{"compound": "beta-SiC", "system": "Si-site Au (Au_Si), 3C polytype, charge +1, spin 1, about C1 symmetry, nucleus: C with 4 Si at 1.88 to 1.89 Å, 2.92 Å from the atom with the most spin, mean of 3 alike", "method": "DD-PBE0 on HSE06 geometries", "remark": "the ground state is unsure", "¹³C Fermi contact term a [MHz]": 6.69, "b(¹³C) (where A∥ = a + 2b) [MHz]": 2.00, "local spin population from Voronoi analysis [electrons]": 0.036}
{"compound": "C", "space_group": "Fd-3m", "system": "Ti on C's site, charge +1, spin 1/2, about C1 symmetry, nucleus: C with 4 C at 1.52 to 1.55 Å, 3.86 Å from the atom with the most spin, the lower in isotropic coupling's size of 2 such", "method": "r²SCAN on HSE06 geometries", "remark": "in a test radical the isotropic part was over 25% off the all-electron value", "¹³C Fermi contact term a [MHz]": 11.6, "b(¹³C) (where A∥ = a + 2b) [MHz]": 3.42}